Computed values

* Mo (molybdenum) [Im-3m, no. 229], under isotropic tensile stress: DFT-r2SCAN (remark: past the first instability in r2SCAN) interatomic distance of the Mo-Mo neighbours stretched most by the load at an average linear strain of 18% 3.220 angstrom, interatomic distance of the Mo-Mo neighbours stretched most by the load at an average linear strain of 20% 3.275 angstrom